Compound & Symmetry & System & Method & a-axis length [angstrom] & c-axis lattice parameter [angstrom] & ρ$_{calc}$ [g cm⁻³] & Average nearest-neighbor distance ⟨d$_{NN}$⟩ [angstrom] & Shortest Li nearest-neighbour distance [angstrom] & Largest Li–ligand distance in the first coordination shell [angstrom] \\
\hline
InLiO & P4/mmm & +1.6% biaxial strain in the (110) plane & LDA & 2.930 & 4.494 & 5.932 & 2.108 & 2.038 & 2.106 \\